First-principles data

| Formula | Symmetry | Case | Functional | Remark | Result |
|---|---|---|---|---|---|
| hydroxylated monoclinic ZrO2(-111), with 4.5 bridging OH per nm² | - | Hf atom (in Cl2Hf; bonded to 2 Cl, and to 4 O of the surface) of the adsorbed product of the step O-H* + O-HfCl3* → (O)2HfCl2* + HCl (earlier: HfCl4 binds at O-H and loses Cl as HCl), coverage 0.75 per nm² | PBEsol ΔSCF on r2SCAN+rVV10 geometries | not checked against measurements; the product may have lower forms; less sure for a transition metal in a compound | hafnium 4f7/2 core-electron binding energy shift (ΔCEBE) from Hf bonded to 4 Cl in gaseous HfCl₄ -3.72 eV |
| monoclinic HfO₂ | P2₁/c, monoclinic | In(Hf)–F(O), in its lowest form at each charge | HSE | not checked against measurements | relaxation volume of the defect with charge +1, electron chemical potential at the VBM 3.6 Å^3; relaxation volume for q = +1, EF at the CBM 3.7 Å^3 |
| vacancy of B beside O on N's site in free-standing monolayer h-BN | - | - | HSE | the conduction band edge is a weakly bound state; such values missed their lab check | (-/0) level's depth below the conduction band minimum 2.77 eV |
| V_N near the HfO₂/GaN(0001) interface | - | 6.2 Å into the GaN from interface 2, the N face, (000-1), of GaN against HfO2, total charge +2, reaction: H in the N vacancy → the vacancy + H on a nearby anion | r2SCAN + harmonic transition-state theory | one path at one site in one model; an end point may not be fully relaxed; a higher saddle may be missing; the products have a lower arrangement; only H's modes are counted; no tunnelling; not checked against measurements | H/D KIE for the reverse step at 125 °C 4.7; H/D KIE for the reverse step at 400 °C 2.6 |
| hydrogen interstitial defect in a-In-Mg-O, In/Mg = 5/1 | - | - | HSE | a learned potential made the glass; not checked against measurements; the RPA puts such levels lower in energy; some of its traps are shallow in r2SCAN, and may ionise in a larger cell | standard deviation of the ε(+1/-1) transition level across defect sites 0.21 eV; standard deviation of the (+1/-1) charge transition level over sites, after any downhill hop in each charge state 0.22 eV |
| adsorbate-free Cu(111) | - | O atom (bonded to H and P; one of 2 alike) of intact adsorbed BuPO3H2, coverage 0.67 per nm² | PBEsol ΔSCF on r2SCAN+rVV10 geometries | not checked against measurements | core-level O 1s binding-energy shift (relative to O bonded to H and P in gaseous BuPO3H2, after adding the adsorbate-free surface's work function) -1.61 eV |
| a shorted capacitor of polar (Pca21) Hf0.5Zr0.5O2 (001) between Ti-ended TiN(111) electrodes | - | 8 cation planes thick, ordered alloy, rock-salt TiN strained to fit the film, abrupt single-domain model, polarization counted from cubic fluorite, with Hf in place of all the outermost cations at its top interface, polarized toward the top interface | r2SCAN+rVV10 | not checked against measurements; the reference film became distorted at an interface | change in electron barrier height at the top interface relative to the stoichiometric interface 0.60 eV |
| α-cristobalite SiO2(101) with 2.4 OSiMe3 and 2.4 OH per nm² | - | C atom (in a molecule with no bond to the surface; bonded to H, 2 C and Hf; one of 8 alike) of intact adsorbed Hf(MeCp)2Me(OMe), coverage 0.61 per nm² | r2SCAN on r2SCAN+rVV10 geometries | one of several forms of this termination | ground-state partial charge on C from Bader analysis -0.15 e; C Bader charge (core-hole state, incl. hole charge) -1.28 e; ΔN_Bader of the adsorbate (core-hole state minus ground state, overestimates charge transfer) 0.05; spread of the C 1s initial-state shifts across like atoms (highest minus lowest) 0.40 eV |